Calculated properties

Zr3S2Se3Te (P3m1) by r2SCAN+rVV10 (remark: without LO-TO splitting) => highest phonon wavenumber at q = 0 (without LO–TO splitting) 312 cm⁻¹
AgBiOTe (P4/nmm) by SevenNet-l3i5 (machine-learned potential) (remark: doubtful: the differences between the cells may be largely numerical noise or rounding; without LO-TO splitting) => highest phonon wavenumber at q = 0 (without LO–TO splitting) 354 cm⁻¹
CoGe (cobalt monogermanide) (Pnma), under biaxial strain of -3% in the (010) plane by GGA-PBEsol (remark: without LO-TO splitting) => highest phonon wavenumber at q = 0 (without LO–TO splitting) 309 cm⁻¹
Ba2SrS3 (Immm) by MACE-MPA-0 (machine-learned potential) (remark: without LO-TO splitting) => highest phonon wavenumber at q = 0 (without LO–TO splitting) 200 cm⁻¹